Calculated properties

Crystal	Space group	Functional	Result
Rh1 Ru5	#8	r²SCAN	G 191 GPa; E-modulus 480 GPa; Poisson's ratio 0.26; density 12.5 g/cc; bulk modulus 330 GPa; elastic anisotropy index Aᵁ 0.06
aluminium oxide	#12	r2SCAN + SOC	spin-orbit-induced spin splitting in the valence band 0.00 meV; VB spin-splitting coefficient α 0.00 eV Å; CB spin splitting 0.00 meV; conduction-band spin-splitting coefficient α 0.00 eV Å
Br5 Ge1 Na1 Rb2	#36	r2SCAN+rVV10 shifted to the HSE06 gap	n_∞ 1.89; electronic dielectric constant 3.56; refractive index at 589 nm 1.96; long-wavelength refractive-index anisotropy 0.047; Δn at 589 nm 0.079; reciprocal dispersive power 14
Br1 Cl4 K5	#166	r2SCAN+rVV10 shifted to the HSE06 gap	n_∞ 1.56; electronic dielectric constant 2.44; refractive index at 589 nm 1.58; long-wavelength refractive-index anisotropy 0.001; Δn at 589 nm 0.001; reciprocal dispersive power 47
Y4PtInGe4	C2/m	r²SCAN	plasma frequency 2.07 eV; rms Fermi velocity ⟨v_F²⟩^(1/2) 3.07 ×10⁵ m/s; figure of merit ρ_0λ 38.7 ×10⁻¹⁶ Ω m²; lowest plasma frequency ω_p 1.97 eV; maximum Drude plasma frequency 2.22 eV; best-axis ρλ 34.6 ×10⁻¹⁶ Ω m²
S1 Sc2 Se2	#12	r²SCAN	density-of-states mass of conduction electrons 1.1 mₑ; N_C (300 K) 3e+19 per cm³; energy of the next conduction band above the lowest one 0.39 eV; hole effective mass 0.59 mₑ; density-of-states mass m_d* for holes 0.73 mₑ; valence band effective density of states N_v at room temperature 1.6e+19 per cm³
Ag1 Mg3 Sc2	#25	r²SCAN	Mg–Ag nearest-neighbor distance 2.78 Å; minimum Mg–Mg interatomic distance 2.85 Å; Sc–Ag nearest-neighbor distance 3.11 Å; Sc–Mg nearest-neighbor distance 3.12 Å
Rh5 Zn2 Zr1	#139	r²SCAN	imaginary part of the dielectric constant due to interband transitions at 3 eV 19; imaginary part of the dielectric constant due to interband transitions at 5 eV 8.5